With PBEsol, we obtain for bcc Mo Σ23 asymmetric GB (40.5°, (5 -14 3)/(-5 -13 6)) with an interstitial C atom (rank 61 among 82 sites, lowest MLIP energy first, solute density 0.66 nm⁻²) (remark: not checked against measurements) an energy change on moving the solute from its most stable site in bulk Mo to this site (negative if bound) of -0.53 eV.